Relaxed structures from a DFT study of interstitial H near the interface of Si2N2O on Si(001)

They can include metastable forms and reference structures, such as a clean host or a free molecule. Learned potentials proposed many of the starting structures, and made any amorphous part.

A periodic cell (H17N100O50Si322, net moment 1 μB), relaxed in HSE06:
489
Lattice="11.5491 11.5491 0 -11.5491 11.5491 0 -0.0578 0.2343 28.0609" pbc="T T T"
O -4.21 7.485 0.101
O 7.344 7.489 0.098
N -0.221 11.774 0.168
N 11.324 11.77 0.17
N -8.044 14.873 0.376
N 3.505 14.873 0.368
Si -2.047 3.91 0.735
Si -5.004 11.496 0.68
Si 6.54 11.497 0.676
Si -2.044 15.456 0.729
Si -5.672 7.632 0.864
Si 5.883 7.634 0.863
Si 1.362 7.761 0.912
Si -10.172 11.876 0.898
Si 1.381 11.879 0.895
Si -6.448 15.24 0.944
Si 5.099 15.241 0.942
Si 1.358 19.31 0.91
Si -1.074 7.806 1.015
Si 9.7 11.65 0.984
Si -1.843 11.65 0.983
Si -1.078 19.356 1.014
Si 2.081 4.017 1.149
Si 2.08 15.566 1.141
Si -9.656 9.804 2.042
Si 1.895 9.806 2.041
Si -1.926 5.868 2.097
Si -5.59 9.649 2.097
Si 5.959 9.651 2.095
Si -5.732 13.357 2.127
Si 5.815 13.358 2.124
Si -1.927 17.415 2.094
Si 5.586 5.714 2.193
Si 5.583 17.262 2.194
Si -2.019 2.06 2.259
Si -1.791 9.682 2.26
Si -2.017 13.61 2.257
Si -1.794 21.231 2.26
Si 1.673 2.082 2.417
Si 1.922 5.98 2.371
Si 1.674 13.633 2.414
Si 1.92 17.527 2.367
Si -7.652 9.764 3.377
Si 3.899 9.765 3.376
Si -3.908 5.818 3.454
Si -7.743 13.466 3.491
Si 3.806 13.468 3.49
Si -3.907 17.367 3.454
Si -0.073 5.779 3.606
Si -3.766 9.623 3.569
Si 7.781 9.624 3.57
Si 0.094 9.752 3.62
Si -3.918 13.544 3.6
Si 7.629 13.544 3.599
Si -0.075 17.327 3.603
Si 0.092 21.3 3.62
Si -0.186 2.045 3.749
Si 3.827 5.936 3.694
Si -0.185 13.595 3.747
Si 3.823 17.484 3.693
Si -3.877 3.944 4.902
Si 3.835 3.885 4.868
Si -3.867 7.712 4.914
Si -0.014 7.771 4.918
Si -7.685 7.905 4.914
Si 3.868 7.907 4.913
Si -7.721 11.596 4.889
Si -3.85 11.585 4.913
Si 3.828 11.598 4.888
Si 7.698 11.586 4.913
Si 3.833 15.435 4.869
Si -3.876 15.492 4.903
Si -3.869 19.261 4.913
Si -0.017 19.319 4.917
Si -0.035 0.079 5.016
Si -0.034 11.629 5.015
Si -0.069 3.951 5.054
Si -0.071 15.5 5.053
Si 5.743 15.494 6.249
Si -2.004 3.945 6.338
Si 1.934 3.902 6.271
Si -5.782 7.813 6.296
Si -1.944 7.76 6.295
Si 1.928 7.798 6.268
Si 5.768 7.812 6.3
Si -9.622 11.627 6.297
Si -5.791 11.617 6.256
Si -1.969 11.602 6.334
Si 1.927 11.628 6.298
Si 5.757 11.618 6.256
Si 9.579 11.602 6.334
Si -5.805 15.493 6.25
Si -2.006 15.494 6.34
Si 1.93 15.451 6.272
Si -1.948 19.31 6.294
Si 1.922 19.344 6.269
Si 1.926 2.004 7.65
Si 1.949 5.841 7.603
Si 5.736 5.851 7.636
Si -5.787 13.566 7.609
Si 5.761 13.567 7.608
Si 1.937 17.387 7.608
Si 5.735 17.402 7.632
Si -1.959 5.853 7.686
Si -9.651 9.706 7.655
Si -5.786 9.732 7.664
Si -1.97 9.684 7.684
Si 1.901 9.707 7.656
Si 5.763 9.733 7.665
Si 9.576 9.685 7.685
Si -1.967 13.551 7.665
Si 1.923 13.554 7.651
Si 9.584 13.553 7.664
Si -1.967 17.403 7.685
Si -0.015 2.012 8.99
Si -3.898 5.849 9.019
Si 0.022 5.821 8.965
Si 3.827 5.83 9.013
Si -7.72 9.726 9.017
Si -0.018 9.702 9.018
Si 3.831 9.727 9.02
Si -7.7 13.582 8.992
Si -3.891 13.564 9.013
Si -0.019 13.559 8.993
Si 3.848 13.583 8.991
Si 7.659 13.566 9.009
Si -3.9 17.395 9.028
Si 0.004 17.368 8.972
Si 3.823 17.382 9.006
Si -0.02 21.251 9.018
Si -3.889 9.73 9.052
Si 7.658 9.732 9.055
Si 0.011 7.733 10.318
Si 3.829 7.768 10.332
Si 0.002 19.284 10.319
Si 3.825 19.316 10.329
Si -0.016 0.105 10.359
Si 0.013 3.923 10.372
Si -3.901 7.775 10.356
Si 7.644 7.777 10.361
Si -7.71 11.685 10.364
Si -3.887 11.676 10.407
Si -0.015 11.653 10.362
Si 3.839 11.688 10.365
Si 7.663 11.681 10.405
Si -7.728 15.465 10.413
Si -3.888 15.461 10.411
Si -0.016 15.468 10.381
Si 3.816 15.47 10.405
Si 7.666 15.468 10.4
Si -1.929 7.741 11.631
Si -1.936 19.292 11.637
Si -1.913 3.931 11.723
Si -5.827 7.74 11.701
Si 5.721 7.745 11.712
Si 1.921 7.769 11.692
Si -9.635 11.725 11.717
Si -1.932 11.664 11.724
Si 1.914 11.725 11.72
Si 9.617 11.671 11.722
Si 1.916 19.322 11.688
Si 1.898 3.909 11.807
Si -5.82 11.687 11.77
Si 5.731 11.697 11.769
Si -5.814 15.443 11.789
Si -1.938 15.453 11.758
Si 1.881 15.475 11.786
Si 5.735 15.45 11.775
Si -1.917 9.665 12.944
Si -9.645 9.755 12.947
Si -1.933 21.219 12.95
Si -5.851 9.687 12.985
Si 5.696 9.7 12.99
Si 1.916 9.751 12.954
Si -1.853 2.033 13.125
Si -1.966 5.874 13.052
Si 1.923 5.878 13.11
Si -5.807 17.38 13.111
Si -1.975 17.418 13.056
Si 1.917 17.434 13.105
Si 5.747 17.38 13.104
Si -1.892 13.541 13.173
Si 1.871 13.583 13.226
Si 5.726 13.587 13.241
Si -9.651 13.556 13.256
Si -5.826 13.569 13.251
Si -3.876 9.555 14.2
Si 7.656 9.572 14.22
Si -7.778 9.706 14.331
Si 3.784 9.715 14.347
Si 0.008 9.828 14.275
Si -0.003 21.385 14.273
Si -0.05 5.999 14.389
Si -0.057 17.547 14.387
Si -3.871 5.799 14.454
Si 3.849 5.808 14.506
Si -3.815 13.499 14.521
Si 7.783 13.582 14.453
Si -3.877 17.343 14.459
Si 3.85 17.367 14.493
Si -0.025 2.053 14.678
Si -7.753 13.541 14.706
Si -0.032 13.598 14.683
Si 3.762 13.596 14.66
Si 7.768 11.484 15.494
Si -3.885 11.376 15.59
Si -3.948 7.762 15.724
Si 3.767 7.811 15.721
Si 7.591 7.763 15.733
Si -0.022 8.004 15.669
Si 3.769 19.361 15.71
Si -0.025 19.557 15.659
Si 0.013 4.195 15.847
Si 3.733 11.522 15.841
Si -0.001 15.744 15.849
Si -3.73 3.925 15.896
Si -7.748 11.442 15.905
Si -0.106 11.495 15.934
Si -3.74 15.451 15.897
Si -0.099 23.053 15.936
Si 3.823 4.004 16.092
Si 3.811 15.581 16.077
Si 5.872 11.139 16.679
Si -1.995 8.225 16.908
Si -5.701 10.67 16.878
Si -1.999 19.793 16.898
Si -5.901 8.178 17.045
Si 1.851 7.859 17.086
Si 5.628 7.921 17.114
Si 1.847 19.413 17.077
Si -2.177 11.114 17.159
Si 9.377 11.153 17.157
Si 5.899 15.256 17.238
Si -1.81 4.439 17.304
Si 1.812 4.63 17.331
Si -9.713 11.097 17.255
Si 1.825 11.109 17.266
Si -5.639 15.172 17.25
Si -1.828 15.989 17.304
Si 1.8 16.193 17.322
H 5.735 9.352 17.612
N 1.695 6.29 18.033
N 1.917 9.448 17.979
N -2.446 9.59 18.046
N 9.087 9.62 18.023
O -2.244 12.535 18.014
O 9.281 12.579 18.004
N 1.678 17.852 18.022
N 1.906 20.989 17.978
H -1.503 3.364 18.268
N -5.458 13.679 18.257
N 6.067 13.818 18.304
H -1.52 14.926 18.28
O 5.22 6.997 18.408
O -6.238 7.29 18.425
Si -1.791 18.151 18.448
O 1.516 3.478 18.485
Si -1.769 6.588 18.461
O 1.513 15.045 18.481
N -9.605 12.19 18.607
N 1.943 12.206 18.613
N 6.323 16.293 18.623
Si -5.385 11.989 18.725
Si 6.143 12.117 18.718
N -5.21 16.145 18.67
N -3.277 7.16 19.088
N -3.305 18.73 19.064
Si 1.734 2.185 19.428
Si 1.743 13.755 19.425
Si 5.49 17.553 19.421
Si 5.507 5.833 19.482
Si -3.24 8.851 19.478
Si 8.3 8.874 19.454
Si -2.684 12.961 19.5
Si 8.838 13.032 19.484
Si -4.903 14.708 19.528
Si 6.649 14.876 19.527
N -0.516 7.033 19.645
N -6.689 11.18 19.604
N 4.871 11.211 19.555
N -0.54 18.589 19.636
Si 1.128 6.538 19.687
Si 1.676 9.443 19.685
Si -8.231 11.86 19.713
Si 3.329 11.888 19.702
Si 1.105 18.098 19.676
Si 1.658 20.99 19.682
H -3.641 6.675 19.901
O -4.726 9.376 19.94
O 6.824 9.403 19.926
N -4.044 11.989 19.88
N 7.482 12.056 19.863
H -3.671 18.254 19.883
O 0.102 9.641 20.04
N -8.186 13.556 19.998
N 3.386 13.596 19.972
N -3.294 14.511 19.976
N 8.247 14.593 19.977
N 4.099 16.694 19.986
O 0.083 21.193 20.025
N 4.122 5.023 20.053
N 2.117 7.894 20.334
N 2.103 19.445 20.337
O 10.103 12.719 20.445
O -1.409 12.679 20.456
N -9.024 10.604 20.613
N 2.555 10.613 20.606
Si -0.69 8.389 20.721
Si 5.513 10.017 20.726
Si -7.431 14.889 20.721
Si 4.121 14.973 20.658
Si -0.707 19.944 20.712
N 1.354 5.287 20.786
O -5.288 6.482 20.829
Si -6.03 9.998 20.758
N 1.331 16.857 20.779
O -5.281 17.981 20.843
N 0.796 2.473 20.932
N -2.307 8.79 20.939
N 0.812 14.032 20.933
O -5.837 14.565 20.865
O 5.716 14.724 20.864
N -2.321 20.355 20.92
Si 2.988 17.025 21.233
Si 3.005 5.418 21.267
N -6.823 8.586 21.443
N 4.74 8.58 21.414
Si -0.712 2.053 21.592
Si -4.055 11.868 21.601
Si 7.483 11.893 21.579
Si -0.693 13.593 21.592
Si -3.11 3.266 21.694
Si -3.107 14.783 21.682
O -1.499 3.485 21.798
Si 1.326 3.875 21.798
Si 3.091 8.11 21.793
O -1.498 15.017 21.783
Si 1.337 15.446 21.785
Si 3.073 19.675 21.804
N 3.038 3.829 21.914
N 3.053 15.432 21.868
N -5.527 11.129 21.997
N 6.011 11.145 21.97
H -3.84 4.44 22.149
Si -5.646 7.447 22.113
Si 5.909 7.437 22.101
H -3.849 15.959 22.114
O -0.03 8.166 22.19
O -0.046 19.723 22.181
Si -9.131 10.766 22.286
Si 2.43 10.759 22.282
N 8.691 10.977 22.334
N -2.839 10.962 22.35
N 3.079 6.561 22.506
Si -2.86 9.28 22.482
Si 8.679 9.293 22.466
N -3.506 13.298 22.495
N 8.035 13.317 22.484
N 3.06 18.127 22.511
N -4.38 8.469 22.742
N 7.174 8.458 22.733
O -7.939 11.708 22.74
O -10.472 11.429 22.838
O 1.085 11.42 22.83
O 3.609 11.704 22.758
N -8.974 9.245 22.987
N 2.592 9.232 22.976
N -0.804 1.404 23.21
Si -6.421 11.863 23.233
Si 5.134 11.867 23.225
N -0.791 12.952 23.214
N 0.79 4.244 23.445
Si -2.405 12.251 23.412
Si 9.128 12.26 23.403
N -6.392 13.574 23.401
N 5.16 13.578 23.385
H -5.515 14.074 23.427
H 6.034 14.083 23.401
N 0.797 15.804 23.433
N -6.171 6.386 23.473
N 5.383 6.386 23.476
H -4.762 8.818 23.62
H 6.807 8.77 23.63
Si -0.456 8.059 23.75
Si -0.465 19.616 23.743
Si 0.807 1.08 23.893
O -3.607 6.055 23.879
N -1.815 9.117 23.917
Si 0.818 12.621 23.888
O -3.606 17.592 23.876
N -1.822 20.679 23.903
Si 3.777 5.967 23.997
N -1.025 6.489 23.96
N -9.361 13.67 23.981
N 2.192 13.676 23.959
Si 3.769 17.519 23.988
N -1.027 18.042 23.954
Si -7.69 14.149 24.315
Si 3.863 14.151 24.3
Si -0.242 5.088 24.433
N 3.486 15.861 24.437
Si -0.239 16.643 24.424
N 3.486 4.312 24.455
Si -5.027 5.976 24.625
Si 2.191 9.335 24.632
Si -5.023 17.518 24.626
Si 2.178 20.894 24.643
Si 1.879 3.68 24.687
Si 1.882 15.23 24.673
Si -2.349 5.935 24.842
N 0.876 8.197 24.843
N -6.143 11.352 24.83
N 5.423 11.358 24.821
Si -2.346 17.482 24.838
N 0.864 19.753 24.844
H -9.796 10.681 24.938
H 1.762 10.671 24.92
N -3.018 11.566 24.913
N 8.524 11.574 24.906
N -1.683 4.35 25.037
N -1.677 15.898 25.029
H -6.355 10.415 25.143
H 5.217 10.419 25.132
Si -2.338 10.033 25.282
Si 9.203 10.039 25.273
O -5.005 16.028 25.259
O 6.547 16.036 25.26
N 3.205 6.79 25.406
O 0.568 12.246 25.449
N 3.199 18.339 25.402
O -10.995 12.25 25.451
O -8.115 9.296 25.743
O 3.442 9.296 25.738
O -5.118 7.133 25.772
O 6.435 7.125 25.774
N 0.689 5.507 25.868
Si 1.511 6.971 25.874
N 0.683 17.061 25.864
Si 1.504 18.524 25.87
N -7.424 13.624 25.981
N 4.124 13.624 25.968
O -3.46 9.19 26.115
O 8.083 9.189 26.101
Si -6.128 12.528 26.075
Si 5.422 12.532 26.068
N -4.681 13.504 26.146
N 6.867 13.511 26.146
O -2.647 6.68 26.255
O -1.134 10.486 26.285
N -1.75 13.285 26.328
N 9.793 13.287 26.335
N 1.634 14.781 26.339
O -2.643 18.23 26.25
O -1.147 22.037 26.283
N 1.633 3.228 26.352
Si -3.287 12.529 26.375
Si 8.257 12.532 26.373
Si -1.788 3.43 26.465
Si -0.57 12.02 26.543
Si 10.97 12.02 26.546
Si -1.783 14.978 26.457
Si -3.854 7.711 26.609
Si -4.668 15.167 26.616
Si 6.88 15.173 26.617
Si -3.851 19.26 26.605
Si 3.539 7.946 26.652
Si 3.534 19.492 26.651
Si 2.942 13.978 27.15
Si -8.607 13.976 27.16
Si 0.801 4.41 27.267
Si 0.802 15.96 27.257
N -3.175 3.877 27.386
N 1.98 7.662 27.392
N -3.171 15.423 27.379
N 1.973 19.211 27.39
O -6.096 11.672 27.469
O 5.45 11.676 27.463
O -5.752 15.763 27.612
O 5.793 15.769 27.609
N -0.759 3.985 27.708
O -6.855 8.014 27.737
O 4.7 8.019 27.737
H -1.539 8.172 27.665
N -0.757 15.533 27.703
H -1.543 19.725 27.665
O -9.144 12.558 27.803
O 2.406 12.562 27.797
N -3.405 11.843 28.012
N 8.139 11.843 28.009

A periodic cell (H17N100O50Si322, charge -1), relaxed in HSE06:
489
Lattice="11.5491 11.5491 0 -11.5491 11.5491 0 -0.0578 0.2343 28.0609" pbc="T T T"
O -4.209 7.484 0.096
O 7.352 7.5 0.109
N -0.223 0.225 0.17
N -0.22 11.774 0.166
N -8.042 14.875 0.373
N 3.504 14.869 0.367
Si -2.045 3.908 0.735
Si -5.005 11.498 0.678
Si 6.54 11.495 0.674
Si -2.045 15.463 0.733
Si -5.669 7.631 0.86
Si 5.886 7.636 0.866
Si 1.359 7.766 0.92
Si -10.168 11.881 0.893
Si 1.379 11.878 0.894
Si -6.449 15.243 0.946
Si 5.097 15.238 0.942
Si 1.359 19.308 0.91
Si -1.076 7.807 1.018
Si -1.843 11.652 0.98
Si 9.702 11.651 0.982
Si -1.076 19.356 1.017
Si 2.082 4.019 1.145
Si 2.08 15.566 1.139
Si -9.654 9.805 2.038
Si 1.893 9.808 2.047
Si -1.926 5.867 2.098
Si -5.589 9.649 2.093
Si 5.958 9.652 2.097
Si -5.73 13.36 2.125
Si 5.815 13.356 2.123
Si -1.926 17.418 2.099
Si 5.587 5.715 2.196
Si 5.584 17.261 2.192
Si -2.018 2.06 2.258
Si -1.791 9.684 2.259
Si -2.015 13.612 2.255
Si -1.792 21.232 2.26
Si 1.676 2.084 2.414
Si 1.922 5.979 2.372
Si 1.674 13.634 2.412
Si 1.921 17.525 2.368
Si -7.65 9.762 3.373
Si 3.898 9.764 3.378
Si -3.909 5.817 3.453
Si -7.739 13.469 3.488
Si 3.805 13.467 3.488
Si -3.906 17.367 3.458
Si -0.073 5.778 3.607
Si -3.766 9.623 3.567
Si 7.782 9.623 3.568
Si 0.092 9.753 3.622
Si -3.917 13.546 3.597
Si 7.629 13.544 3.597
Si -0.072 17.326 3.606
Si 0.095 21.301 3.617
Si -0.184 2.045 3.746
Si 3.826 5.937 3.696
Si -0.184 13.595 3.746
Si 3.825 17.483 3.692
Si -3.877 3.943 4.902
Si 3.837 3.886 4.869
Si -3.867 7.711 4.913
Si -0.015 7.771 4.92
Si -7.683 7.905 4.913
Si 3.866 7.907 4.917
Si -7.716 11.598 4.882
Si -3.85 11.586 4.908
Si 3.829 11.598 4.886
Si 7.698 11.585 4.909
Si 3.834 15.434 4.868
Si -3.873 15.491 4.905
Si -3.868 19.262 4.915
Si -0.014 19.32 4.917
Si -0.032 0.08 5.012
Si -0.035 11.63 5.015
Si -0.068 3.949 5.054
Si -0.069 15.498 5.055
Si 5.744 15.492 6.25
Si -2.005 3.943 6.338
Si 1.934 3.901 6.271
Si -5.78 7.812 6.298
Si -1.945 7.759 6.296
Si 1.925 7.798 6.272
Si 5.769 7.811 6.301
Si -9.616 11.63 6.288
Si -5.789 11.616 6.253
Si -1.972 11.604 6.33
Si 1.928 11.626 6.294
Si 5.758 11.618 6.252
Si 9.579 11.6 6.326
Si 1.933 15.448 6.272
Si -5.803 15.491 6.251
Si -2.002 15.489 6.343
Si -1.945 19.308 6.295
Si 1.926 19.344 6.269
Si 1.946 5.838 7.606
Si 5.738 5.849 7.637
Si -9.64 9.713 7.646
Si 1.928 13.548 7.648
Si -9.619 13.551 7.648
Si -5.784 13.562 7.608
Si 5.762 13.564 7.609
Si 1.94 17.385 7.607
Si 5.737 17.4 7.633
Si -1.959 5.85 7.686
Si -5.784 9.733 7.664
Si -1.976 9.689 7.68
Si 1.896 9.711 7.658
Si 5.763 9.735 7.66
Si 9.58 9.687 7.681
Si -1.964 13.546 7.67
Si 9.58 13.546 7.658
Si -1.963 17.4 7.686
Si -0.019 2.002 8.979
Si -3.897 5.846 9.021
Si 0.018 5.816 8.97
Si 3.827 5.826 9.011
Si -7.716 9.729 9.018
Si -0.028 9.713 9.015
Si 3.831 9.729 9.015
Si 7.659 9.734 9.048
Si -0.009 13.545 8.993
Si -7.696 13.578 8.992
Si -3.89 13.56 9.015
Si 3.849 13.579 8.991
Si 7.66 13.562 9.01
Si -3.897 17.392 9.027
Si 0.009 17.362 8.972
Si 3.824 17.38 9.008
Si -0.007 21.264 9.002
Si -3.889 9.733 9.056
Si -0.001 7.745 10.303
Si 3.83 7.769 10.322
Si 0.025 19.298 10.292
Si 3.831 19.317 10.327
Si -0.009 0.106 10.361
Si 0.002 3.903 10.365
Si -3.901 7.774 10.357
Si 7.648 7.78 10.35
Si -7.705 11.686 10.37
Si -3.887 11.677 10.416
Si -0.016 11.65 10.384
Si 3.839 11.685 10.368
Si 7.664 11.677 10.408
Si -7.727 15.46 10.412
Si -3.887 15.458 10.411
Si -0.006 15.45 10.375
Si 3.816 15.466 10.405
Si 7.667 15.463 10.402
Si -1.931 7.743 11.632
Si -1.91 19.321 11.595
Si -1.918 3.919 11.731
Si -5.824 7.743 11.704
Si 5.723 7.74 11.701
Si 1.91 7.782 11.663
Si -9.629 11.728 11.725
Si -1.94 11.675 11.747
Si 1.924 11.706 11.739
Si 9.621 11.671 11.724
Si -1.928 15.437 11.745
Si 1.921 19.323 11.683
Si 1.887 3.883 11.789
Si -5.817 11.691 11.783
Si 5.729 11.691 11.773
Si -5.813 15.443 11.793
Si 5.735 15.448 11.774
Si 1.885 15.463 11.79
Si -9.636 9.753 12.948
Si -1.921 21.221 12.949
Si -1.966 5.87 13.049
Si 1.877 5.876 13.033
Si -5.847 9.686 12.993
Si -1.918 9.665 12.951
Si 1.941 9.729 12.979
Si 5.703 9.689 12.988
Si -1.92 17.438 12.97
Si -1.859 2.021 13.143
Si -5.807 17.385 13.106
Si 1.923 17.429 13.096
Si 5.748 17.378 13.102
Si -1.925 13.553 13.211
Si 1.87 13.57 13.238
Si 5.724 13.584 13.24
Si -9.633 13.552 13.277
Si -5.833 13.574 13.266
Si -3.874 9.567 14.215
Si 7.667 9.579 14.211
Si -7.775 9.706 14.339
Si 0.016 9.816 14.274
Si 0.008 21.386 14.275
Si -3.869 5.796 14.447
Si 3.765 5.796 14.413
Si -0.05 5.991 14.381
Si 3.815 9.676 14.385
Si -3.791 17.381 14.353
Si -0.049 17.55 14.37
Si 7.768 13.569 14.472
Si 3.848 17.359 14.487
Si -3.855 13.521 14.582
Si -0.019 2.048 14.684
Si -7.736 13.542 14.746
Si -0.039 13.591 14.69
Si 3.768 13.582 14.668
Si 7.748 11.471 15.514
Si -3.918 11.376 15.623
Si 3.786 7.731 15.723
Si -3.944 7.752 15.72
Si -0.009 7.993 15.67
Si -3.917 19.304 15.692
Si 3.772 19.348 15.703
Si -0.015 19.554 15.657
Si 0.024 4.191 15.85
Si -3.714 15.555 15.842
Si 0.003 15.748 15.839
Si -3.729 3.928 15.897
Si -7.722 11.427 15.927
Si -0.112 11.478 15.931
Si 3.747 11.507 15.857
Si -0.091 23.049 15.946
Si 3.828 4.059 16.039
Si 3.81 15.576 16.075
Si 5.873 11.047 16.758
Si 5.687 7.058 16.911
Si -1.99 8.205 16.91
Si -5.706 10.612 16.921
Si -1.989 19.792 16.896
Si -5.901 8.154 17.039
H 5.844 9.586 17.048
Si -5.623 16.251 16.953
Si 1.87 7.845 17.09
Si 1.855 19.411 17.079
Si -2.187 11.09 17.157
Si 9.378 11.145 17.159
Si 5.899 15.259 17.236
Si -1.803 4.432 17.302
Si 1.835 4.633 17.322
Si -9.696 11.093 17.259
Si 1.821 11.099 17.263
Si -1.826 16.011 17.283
Si 1.798 16.194 17.318
N 1.699 6.288 18.038
N 1.922 9.439 17.978
N -2.448 9.565 18.045
N 9.086 9.613 18.024
O -2.209 12.509 17.997
O 9.276 12.57 18.008
N 1.682 17.85 18.024
N 1.906 20.981 17.983
N -5.494 13.485 18.234
H -1.57 14.925 18.246
H -1.498 3.344 18.253
N 6.068 13.811 18.291
O -6.247 7.268 18.421
Si -1.779 18.151 18.445
O 1.55 3.478 18.48
Si -1.762 6.575 18.469
O 5.333 7.171 18.545
O 1.502 15.041 18.47
N -9.587 12.186 18.607
N 1.934 12.202 18.608
N 6.314 16.284 18.626
Si 6.142 12.119 18.735
N -5.236 16.221 18.661
Si -5.369 11.923 18.77
N -3.269 7.143 19.093
N -3.291 18.719 19.069
Si -4.991 14.642 19.298
Si 1.754 2.181 19.426
Si 1.723 13.753 19.419
Si 5.486 17.544 19.427
Si -3.249 8.838 19.484
Si 8.29 8.863 19.453
Si -2.722 12.918 19.469
Si 8.838 13.033 19.486
Si 6.642 14.865 19.523
Si 5.533 5.898 19.56
N -6.696 11.114 19.636
N 4.864 11.22 19.571
N -0.534 18.588 19.636
Si 1.135 6.535 19.693
N -0.511 7.026 19.651
Si 1.674 9.438 19.685
Si -8.208 11.856 19.722
Si 3.318 11.888 19.702
Si 1.109 18.098 19.677
Si 1.656 20.991 19.689
H -3.636 6.656 19.903
O 6.822 9.414 19.918
N -3.973 11.826 19.882
N 7.48 12.065 19.875
N -3.375 14.457 19.876
H -3.641 18.237 19.891
O -4.751 9.292 19.959
O 0.099 9.634 20.035
N -8.187 13.549 20.025
N 3.367 13.597 19.969
N 8.242 14.594 19.975
N 4.095 16.687 19.996
O 0.077 21.188 20.026
N 4.126 5.085 20.072
N 2.12 7.895 20.344
N 2.102 19.443 20.345
O -1.428 12.684 20.433
O 10.103 12.726 20.447
N -9.041 10.61 20.619
N 2.544 10.615 20.607
Si -0.692 8.386 20.722
Si 5.513 10.015 20.726
Si -7.412 14.909 20.693
Si 4.109 14.967 20.658
Si -0.713 19.94 20.712
N 1.357 5.293 20.799
O -5.288 6.463 20.835
Si -6.034 9.96 20.775
O -5.828 14.611 20.76
N 1.329 16.854 20.779
N 0.796 2.48 20.928
N -2.31 8.78 20.945
N 0.789 14.037 20.925
O 5.705 14.704 20.856
O -5.24 18.002 20.923
N -2.329 20.346 20.927
Si 2.983 17.018 21.242
Si 3.008 5.432 21.286
N 4.74 8.59 21.441
N -6.831 8.558 21.472
Si -0.708 2.064 21.589
Si -4.033 11.817 21.587
Si 7.482 11.897 21.587
Si -0.74 13.617 21.559
Si -3.189 14.76 21.57
Si -3.113 3.268 21.692
O -1.574 15.022 21.712
O -1.504 3.491 21.799
Si 1.342 3.873 21.794
Si 3.089 8.115 21.805
Si 1.327 15.44 21.779
Si 3.064 19.665 21.818
N 3.054 3.834 21.907
N 3.044 15.422 21.872
N -5.511 11.093 22.008
N 6.012 11.146 21.974
H -3.914 15.934 22.038
H -3.851 4.439 22.144
Si -5.644 7.429 22.119
Si 5.913 7.465 22.149
O -0.031 8.174 22.195
O -0.048 19.718 22.181
Si -9.13 10.763 22.289
Si 2.417 10.766 22.281
N 8.699 10.985 22.334
N -2.822 10.943 22.381
N -3.524 13.279 22.449
N 3.067 6.571 22.532
Si -2.856 9.265 22.492
Si 8.684 9.301 22.47
N 8.034 13.322 22.491
N 3.045 18.115 22.525
N -4.376 8.447 22.752
N 7.168 8.501 22.767
O 1.07 11.424 22.829
O -7.929 11.686 22.758
O 3.6 11.708 22.757
O -10.468 11.426 22.85
N -8.987 9.24 22.994
N 2.581 9.242 22.982
N -0.799 1.413 23.209
Si -6.403 11.853 23.224
Si 5.126 11.868 23.221
N -0.808 12.985 23.194
N 0.8 4.243 23.449
Si -2.418 12.268 23.398
Si 9.134 12.267 23.402
N -6.383 13.568 23.382
N 5.152 13.578 23.389
H -5.511 14.077 23.356
H 6.023 14.087 23.398
N 0.783 15.798 23.428
N -6.172 6.365 23.476
N 5.374 6.413 23.511
H -4.765 8.807 23.622
H 6.775 8.897 23.619
Si -0.463 19.614 23.743
Si -0.453 8.058 23.754
Si 0.811 1.085 23.89
O -3.605 6.039 23.882
N -1.817 9.101 23.935
Si 0.792 12.637 23.868
O -3.614 17.603 23.882
N -1.812 20.686 23.905
Si 3.772 5.974 24.012
N -1.02 6.483 23.955
N -9.351 13.667 23.975
N 2.179 13.676 23.959
Si 3.767 17.51 23.993
N -1.032 18.043 23.955
Si -7.676 14.149 24.296
Si 3.849 14.147 24.298
Si -0.234 5.087 24.436
N 3.475 15.856 24.444
Si -0.247 16.64 24.418
N 3.495 4.312 24.453
Si -5.026 5.966 24.626
Si 2.185 9.343 24.637
Si -5.026 17.529 24.642
Si 2.171 20.893 24.647
Si 1.892 3.673 24.678
Si 1.869 15.229 24.673
Si -2.343 5.935 24.84
N -6.128 11.358 24.831
N 5.416 11.355 24.819
Si -2.352 17.486 24.839
N 0.862 19.745 24.848
N 0.876 8.2 24.85
H 1.758 10.679 24.932
N -3.013 11.582 24.915
N 8.528 11.575 24.906
N -1.678 4.349 25.039
H -9.816 10.673 24.955
N -1.684 15.903 25.034
H -6.334 10.42 25.144
H 5.192 10.42 25.131
Si -2.343 10.041 25.281
Si 9.211 10.041 25.273
O -5.004 16.036 25.267
O 6.545 16.028 25.264
N 3.199 6.781 25.431
O 0.543 12.251 25.429
N 3.203 18.333 25.409
O -10.993 12.266 25.452
O -8.121 9.295 25.746
O 3.442 9.293 25.738
O -5.115 7.127 25.771
O 6.439 7.127 25.8
N 0.673 5.521 25.883
Si 1.506 6.977 25.886
N 0.691 17.049 25.854
Si 1.507 18.517 25.868
N -7.42 13.628 25.971
N 4.118 13.619 25.967
O -3.471 9.2 26.114
O 8.095 9.194 26.111
Si -6.124 12.534 26.072
Si 5.419 12.529 26.065
N 6.865 13.506 26.149
O -2.642 6.688 26.249
N -4.68 13.513 26.155
N 1.637 3.237 26.346
O -1.144 10.489 26.294
N -1.753 13.295 26.346
N 9.791 13.288 26.337
N 1.628 14.771 26.342
O -2.636 18.235 26.254
O -1.138 22.042 26.283
Si -3.287 12.536 26.377
Si 8.257 12.53 26.372
Si -1.787 3.431 26.465
Si -0.576 12.025 26.539
Si 10.973 12.026 26.545
Si -1.787 14.987 26.462
Si -3.853 7.716 26.601
Si -4.668 15.175 26.621
Si 6.881 15.168 26.619
Si -3.841 19.266 26.615
Si 3.536 7.948 26.66
Si 3.532 19.491 26.652
Si -8.602 13.981 27.15
Si 2.939 13.973 27.148
Si 0.8 4.413 27.264
Si 0.801 15.958 27.255
N -3.174 3.877 27.387
N 1.975 7.675 27.402
N -3.173 15.434 27.387
N 1.972 19.204 27.392
O -6.098 11.679 27.469
O 5.449 11.673 27.461
O -5.752 15.774 27.617
O 5.794 15.765 27.612
N -0.757 3.979 27.712
O -6.856 8.016 27.738
O 4.699 8.023 27.745
H -1.538 8.171 27.667
N -0.758 15.545 27.706
H -1.54 19.724 27.667
O -9.143 12.565 27.797
O 2.407 12.556 27.798
N -3.407 11.845 28.014
N 8.14 11.841 28.01
